DFT results

* α-cristobalite SiO2(101) surface with 4.9 single silanol groups per nm², band of the antisymmetric Si-Cl stretch of Cl bonded to Si (mixed with the skeletal bend at Si bonded to three Cl and O; 2 modes per cell) at the reacting site after the step Hf-O-H* + SiCl4 → Hf-O-SiCl3* + HCl (earlier: HfCl4 binds at O-H and loses Cl as HCl, then H2O replaces the grafted group's Cl with OH, releasing HCl (three times)), cell area 1.6 nm²: r2SCAN+rVV10 (remark: such values missed their lab check in r2SCAN+rVV10; the product may have lower forms) harmonic wavenumber of the band's lowest mode 595 cm-1, harmonic wavenumber of the band's highest mode 611 cm-1, harmonic wavenumber (as seen by a field normal to the surface) 609 cm-1, harmonic wavenumber (as seen by a field parallel to the surface) 596 cm-1
* fully H-covered Si(110) surface (one terminal H per first-layer Si), band of the bend of SiH bonded to three Si (2 modes per cell) at the reacting site before the step Si-H* + HfCl4 → Si-HfCl3* + HCl, cell area 1.3 nm²: r2SCAN+rVV10 harmonic wavenumber of the band's lowest mode 621 cm-1, harmonic wavenumber of the band's highest mode 634 cm-1